Calculated properties

According to HSE06 on r²SCAN geometries, an In atom (bonded to 5 O at 2.07 to 2.21 Å) in low-density a-InGaZnO<sub>4</sub> model with ρ = 5.24 g·cm⁻³ (pristine, quenched model 1) (remark: such values missed their lab check, which had only other elements; a learned potential made the glass) has a ¹¹⁵In quadrupolar coupling constant C_Q of 296 MHz.

At the transition-state theory on HSE06-D3(BJ)//r²SCAN+rVV10 level, the reaction O-H* + Hf(MeCp)2Me2 → O-Hf(MeCp)2Me* + CH4 (Hf(MeCp)2Me2 = dimethylbis(methylcyclopentadienyl)hafnium) at a full inhibitor layer of (dimethylamino)trimethylsilane (bound by SiMe3(NMe2) + H* → SiC3H9* + C2H7N; 2.8 per nm²), less one molecule per cell, on amorphous SiO<sub>2</sub> with 4.1 OH/nm² (lateral cell area 1.45 nm², under 10 Pa of gas) (remark: not checked against measurements; one patch of a glass that a learned potential made; the slab has a lower form; with estimated vibrations) shows a log10 of the net turnover frequency in s⁻¹ at 150 °C, neglecting competing reactions of -6.5, a log10 of the net turnover frequency in s⁻¹ at 250 °C, neglecting competing reactions of -5.7 and a log10 of the net turnover frequency in s⁻¹ at 350 °C, neglecting competing reactions of -5.1.